First-principles data

[RPBE ΔSCF on r2SCAN+rVV10 geometries] bare NiSi (010) substrate (Pnma axes, b < a, c), Cl atom (bonded to Si of the surface; one of 2 alike) of reacted WCl6 (split into Cl4W (on Ni and Si) and 2 × Cl (on Si)), adsorbed at a surface density of 0.89 × 10¹⁴ per cm² (remark: not checked against measurements; the thin slab distorts; the surface is metastable, as it has a lower form; other products may be lower): core-level Cl 2p3/2 binding-energy shift (relative to Cl bonded to W in gaseous WCl6, after adding the adsorbate-free surface's work function) = -2.52 eV